Calculated properties

formula, space group, case, method, remark, result
beryllium mercury sulfide BeHgS2, R3m, -, MACE-MPA-0 (machine-learned potential), -, E_form -0.44 eV/atom
Mn-Co-Cu-Al compound MnCoCuAl, F-43m, -, PBEsol+DMFT, -, largest paramagnetic-state d-shell local moment at long times 3.194 Bohr magnetons; max. instantaneous d moment 3.414 Bohr magnetons
Rh-Cu-Ni-Al compound Rh4Cu3NiAl4, Amm2, -, SevenNet-l3i5 (machine-learned potential), -, K0 79 GPa
Au-Cu-Zn compound AuCu2Zn, I-4m2, -, HSE06, -, calculated bandgap energy 0.00 eV
MgCdTe2, P1, "Hg substituting for Cd (site 1 of 2), 1 in 8", MACE-MPA-0 (machine-learned potential), -, substitutional energy 0.61 eV
Mg2HgZn2Se5, I-4m2, "I substituting for Se (next to 4 Mg), 1 in 25", r²SCAN, -, substitutional energy 1.79 eV
ilmenite-type ZnGeO3, -, "Cr-on-Zn substitution, 1 in 8", HSE06, doubtful, calculated largest gap near EF 1.877 eV
Mg-Ga-Al compound Mg2Ga2Al3, C2/m, "(100) surface plane, 14.2 Å film", LDA, doubtful: it includes the strain energy of another functional's geometry, E_surf 0.86 J m-2